rhombohedral Pt₆ZnMg₃Si₂ [R3m, no. 160]
functional: DFT-LDA
electronic density of states near the Fermi level (within about 0.4 eV): 0.257 states/eV per atom

monoclinic Cu₂Sc₅ [C2/c, no. 15], neutral He interstitial defect (Heᵢ), supercell size: 28 atoms
functional: HISS
electronic density of states near the Fermi level (within about 0.4 eV): 0.533 states/eV per atom

tetragonal Ga₈NiMg₂ [P4/mmm, no. 123], neutral Mg vacancy (V_Mg), supercell size: 33 atoms
functional: DFT (PBEsol)
electronic density of states near the Fermi level (within about 0.4 eV): 0.366 states/eV per atom

cubic Cu₄PtMg [F4̄3m, no. 216], neutral Cu antisite on the Mg site (Cu_Mg), supercell size: 24 atoms
functional: DFT (PBEsol)
electronic density of states near the Fermi level (within about 0.4 eV): 0.365 states/eV per atom

Bi2O2Te [I4/mmm], Cl substituting for Te, 1 in 5
functional: hybrid DFT (HSE06)
electronic density of states near the Fermi level (within about 0.4 eV): 0.118 states/eV per atom

tetragonal InAg₂BaSe₄ [I4̄2m, no. 121]
functional: HSE12s
remark: doubtful: the average over energy may be far from the value at the Fermi level itself, and can even change the other way
electronic density of states near the Fermi level (within about 0.4 eV): 0.251 states/eV per atom

tetragonal Al₂AuTi [P4/mmm, no. 123]
functional: DFT (PBEsol)
electronic density of states near the Fermi level (within about 0.4 eV): 0.475 states/eV per atom

trigonal Hf₂S [P3̄m1, no. 164], Mo-for-Hf substitution (Mo_Hf), 1 out of 18
functional: DFT (r2SCAN)
electronic density of states near the Fermi level (within about 0.4 eV): 0.404 states/eV per atom

tetragonal CoLaAs₂ [P4/nmm, no. 129]
functional: DFT (r2SCAN)
electronic density of states near the Fermi level (within about 0.4 eV): 0.580 states/eV per atom
spin polarization near the Fermi level: 6.06 %
highest spin magnetic moment among all atomic sites: 0.818 Bohr magnetons

tetragonal WCo₂Si₂ [I4/mmm, no. 139], Ti-for-W substitution (Ti_W), 1 out of 5
functional: hybrid DFT (HSE06)
remark: doubtful: the average over energy may be far from the value at the Fermi level itself, and can even change the other way
electronic density of states near the Fermi level (within about 0.4 eV): 0.261 states/eV per atom

trigonal IrMn₈Nb₃ [P3m1, no. 156], neutral Nb vacancy (V_Nb) (next to 1 Ir, 12 Mn and 3 Nb), supercell size: 36 atoms
functional: DFT (PBEsol)
electronic density of states near the Fermi level (within about 0.4 eV): 1.226 states/eV per atom

HfFePtAl [F-43m], In substituting for Al, 1 in 8
functional: hybrid DFT (HSE06)
electronic density of states near the Fermi level (within about 0.4 eV): 0.264 states/eV per atom
spin polarization near the Fermi level: 46.97 %
net magnetic moment of the simulation cell (spin only): 16 Bohr magnetons
highest spin magnetic moment among all atomic sites: 2.767 Bohr magnetons

tetragonal Cu₃AsS₄ [I4̄2m, no. 121], Na-for-As substitution (Na_As), 1 out of 4
functional: SCAN+rVV10
electronic density of states near the Fermi level (within about 0.4 eV): 0.488 states/eV per atom

tetragonal Ta₃B₂ [P4/mbm, no. 127], Sb-for-Ta substitution (Sb_Ta) (12-fold site), 1 out of 18
functional: hybrid DFT (HSE06)
electronic density of states near the Fermi level (within about 0.4 eV): 0.229 states/eV per atom

La3YSb4 [Cmmm]
functional: r²SCAN+SOC
electronic density of states near the Fermi level (within about 0.4 eV): 0.124 states/eV per atom

monoclinic Zn₅FeSc₆ [C2/m, no. 12], Y-for-Sc substitution (Y_Sc) (next to 1 Fe, 6 Sc and 7 Zn), 1 out of 12
functional: hybrid DFT (HSE06)
electronic density of states near the Fermi level (within about 0.4 eV): 0.470 states/eV per atom

tetragonal Pt₅Zr₃ [P4/mmm, no. 123]
functional: HISS
electronic density of states near the Fermi level (within about 0.4 eV): 0.317 states/eV per atom

tetragonal Ga₂Pt₉Y [P4/mmm, no. 123]
functional: vdW-DF2
electronic density of states near the Fermi level (within about 0.4 eV): 0.571 states/eV per atom

trigonal Al₃Pt₂ [P3̄m1, no. 164], Si-for-Pt substitution (Si_Pt), 1 out of 18
functional: DFT (PBEsol)
electronic density of states near the Fermi level (within about 0.4 eV): 0.180 states/eV per atom

orthorhombic Ag₃Y₂LaMg₃ [Amm2, no. 38]
functional: hybrid DFT (HSE06)
electronic density of states near the Fermi level (within about 0.4 eV): 0.655 states/eV per atom

MoRh3Al2 [P4/mmm], Cu substituting for Rh (13-fold site), 1 in 12
functional: DFT (PBEsol)
electronic density of states near the Fermi level (within about 0.4 eV): 0.450 states/eV per atom

orthorhombic Ni₂Pt₂CoFe₃ [Pmmm, no. 47]
functional: DFT (PBEsol)
electronic density of states near the Fermi level (within about 0.4 eV): 0.897 states/eV per atom
spin polarization near the Fermi level: -31.62 %
highest spin magnetic moment among all atomic sites: 2.850 Bohr magnetons

hexagonal SnTa₄C₂As [P6̄m2, no. 187], neutral C vacancy (V_C), supercell size: 32 atoms
functional: optB88-vdW
electronic density of states near the Fermi level (within about 0.4 eV): 0.395 states/eV per atom

orthorhombic Co₃MoW₂ [Pmm2, no. 25]
functional: LAK
electronic density of states near the Fermi level (within about 0.4 eV): 1.046 states/eV per atom